Simulation summary

Compound; Method; Remark; Dissociation energy D_0 [eV]
NCO⁻ loss from NbF4(NCO)⁻ to form NbF4 in the gas phase; ωB97M-V//ωB97X-D3(BJ); not checked against measurements; 2.70